* low-density amorphous InGaZnO4 (4.75 g/cm³), Zn atom (bonded to 3 O; 3.50 Å from the defect) at an O vacancy (charge 0; the missing O was bonded to 1 In and 2 Ga; nearest metals Ga at 1.5 Å, In at 1.9 Å, Ga at 2.7 Å, Zn at 3.2 Å and Zn at 3.3 Å): HSE06 on r2SCAN geometries (remark: such values missed their lab check; a learned potential made the glass) quadrupole coupling C_Q of ⁶⁷Zn 53.9 MHz
* OH-terminated amorphous SiO2 (4.1 OH/nm²), reaction O-Si(nPr)(OMe)2* + H2O → O-Si(nPr)(OH)(OMe)* + MeOH (co-reactant's ligand exchange; following O-H* + Si(nPr)(OMe)3 → O-Si(nPr)(OMe)2* + MeOH; the grafted Si is bonded to one O of the surface), 1.45 nm² supercell: r2SCAN+rVV10 (remark: one patch of a glass that a learned potential made) Si-O distance at the transition state (a bond that the reaction forms) 1.85 Å, H-O distance at the transition state (a bond that the reaction forms, shorter of two) 1.03 Å, H-O distance at the transition state (a bond that the reaction forms, longer of two) 1.16 Å, O-H distance at the transition state (a bond that the reaction breaks, shorter of two) 1.24 Å, O-H distance at the transition state (a bond that the reaction breaks, longer of two) 1.47 Å, Si-O distance at the transition state (a bond that the reaction breaks) 1.82 Å